Li₃BN₂ (space group C2/m) by r²SCAN+rVV10 → density 1.81 g/cm^3, decomposition energy ΔE_d (compound minus competing phases) 18 meV/atom, E_coh per atom 4.42 eV per atom; vs experiment: Li3BN2 (α, tetragonal, P42212): density = 1.747 g/cm³ (calculated from X-ray cell)
Sc₂AlSi₂ (space group C2/c) by r²SCAN → density 3.30 g/cm^3, decomposition energy ΔE_d (compound minus competing phases) 29 meV/atom, E_coh per atom 4.91 eV per atom, electronic density of states at the Fermi level N(E_F) 0.50 per eV per atom
KBiTi₂O₆ (space group I4mm) by GGA-PBE → density 5.18 g/cm^3, decomposition energy ΔE_d (compound minus competing phases) 16 meV/atom, E_coh per atom 5.70 eV per atom; vs experiment: K0.5Bi0.5TiO3 (alloy, tetragonal, P4mm): density = 5.77 g/cm³ (ceramic, 298 K, X-ray density, powder XRD Rietveld)
ZrTiNi2Sn2 (space group R3m) by r²SCAN → density 7.54 g/cm^3, decomposition energy ΔE_d (compound minus competing phases) 12 meV/atom, E_coh per atom 5.02 eV per atom
SrPt₃Au₂ (space group P6/mmm) by r²SCAN → density 15.06 g/cm^3, E_coh per atom 4.84 eV per atom, electronic density of states at the Fermi level N(E_F) 0.513 per eV per atom
NiMnS₂ (space group P-3m1) by r²SCAN → density 4.79 g/cm^3, E_coh per atom 4.24 eV per atom
Bi₂O₂(SeO₃) (space group Cm) by r²SCAN+rVV10 → density 8.12 g/cm^3, decomposition energy ΔE_d (compound minus competing phases) 43 meV/atom, E_coh per atom 3.97 eV per atom
V9O10 (space group P-1) by r²SCAN+U → density 5.24 g/cm^3
AgCoP₂Se₆ (space group P2/c) by r²SCAN+rVV10 → density 5.24 g/cm^3, decomposition energy ΔE_d (compound minus competing phases) -9 meV/atom, E_coh per atom 3.37 eV per atom
NbVB4 (space group Immm), no spin by r²SCAN → density 6.04 g/cm^3, E_coh per atom 6.71 eV per atom, electronic density of states at the Fermi level N(E_F) 0.416 per eV per atom
Fe₃Ti₂O₈ (space group C2/m) by r²SCAN → density 4.51 g/cm^3, decomposition energy ΔE_d (compound minus competing phases) 94 meV/atom, E_coh per atom 5.87 eV per atom
YB₂C₂ (space group P4/mbm) by GGA-PBE → density 4.37 g/cm^3, decomposition energy ΔE_d (compound minus competing phases) -21 meV/atom, E_coh per atom 6.93 eV per atom, electronic density of states at the Fermi level N(E_F) 0.19 per eV per atom
GdIr₃Si₂ (space group P6/mmm) by r²SCAN → density 13.48 g/cm^3, decomposition energy ΔE_d (compound minus competing phases) 35 meV/atom, E_coh per atom 6.78 eV per atom, electronic density of states at the Fermi level N(E_F) 0.27 per eV per atom
CuCdO₂ (space group C2) by r²SCAN → density 7.26 g/cm^3, decomposition energy ΔE_d (compound minus competing phases) 96 meV/atom, E_coh per atom 3.58 eV per atom
NbCrSi (space group P-62m), spin-paired calculation by r²SCAN → density 6.90 g/cm^3, E_coh per atom 5.31 eV per atom, electronic density of states at the Fermi level N(E_F) 0.535 per eV per atom; vs experiment: NbCrSi (Fe2P type, P-62m): density = 6.6 g/cm³ (direct density measurement)
U₄ZrSiSb₃ (space group P-6c2) by GGA-PBE → density 11.11 g/cm^3, decomposition energy ΔE_d (compound minus competing phases) 92 meV/atom, E_coh per atom 5.20 eV per atom, electronic density of states at the Fermi level N(E_F) 2.42 per eV per atom
CoMnMoO₆ (space group P-42₁m) by r²SCAN+rVV10 → density 5.59 g/cm^3, decomposition energy ΔE_d (compound minus competing phases) 83 meV/atom, E_coh per atom 5.36 eV per atom
Sc₂PbN (space group P6₃/mmc) by r²SCAN → density 7.39 g/cm^3, decomposition energy ΔE_d (compound minus competing phases) 15 meV/atom, E_coh per atom 5.25 eV per atom, electronic density of states at the Fermi level N(E_F) 0.30 per eV per atom
SrGd₂TlN (space group P4/mmm) by r²SCAN → density 8.33 g/cm^3, decomposition energy ΔE_d (compound minus competing phases) 101 meV/atom, E_coh per atom 4.22 eV per atom, electronic density of states at the Fermi level N(E_F) 0.11 per eV per atom
EuCdSn (space group P-62m) by r²SCAN+rVV10 → density 7.82 g/cm^3, decomposition energy ΔE_d (compound minus competing phases) 30 meV/atom, E_coh per atom 3.04 eV per atom, electronic density of states at the Fermi level N(E_F) 0.16 per eV per atom
Rh₃Pt₂Ge₃ (space group Pbam), spin-paired calculation by r²SCAN → density 12.75 g/cm^3, E_coh per atom 5.31 eV per atom, electronic density of states at the Fermi level N(E_F) 0.31 per eV per atom
Co₅Au (space group P4/nmm) by r²SCAN → density 11.23 g/cm^3, decomposition energy ΔE_d (compound minus competing phases) 55 meV/atom, E_coh per atom 4.46 eV per atom, electronic density of states at the Fermi level N(E_F) 0.84 per eV per atom
orthorhombic ZrRuP by r²SCAN → density 8.10 g/cm^3, decomposition energy ΔE_d (compound minus competing phases) -140 meV/atom, E_coh per atom 6.34 eV per atom, electronic density of states at the Fermi level N(E_F) 0.60 per eV per atom
Eu2(SO4)3 (space group C2) by r²SCAN → density 3.18 g/cm^3, decomposition energy ΔE_d (compound minus competing phases) 43 meV/atom, E_coh per atom 4.85 eV per atom; vs experiment: Eu2(SO4)3 (phase not stated): density = 3.997 g/cm³ (296 K, sample not very pure, pycnometry)